Simulation summary

WPt5 [P-62m], at 3 GPa; HSE12s; volume per atom 14.9 Å³/atom
IrB [I4_1md, No. 109]; r²SCAN; volume per atom 10.6 Å³/atom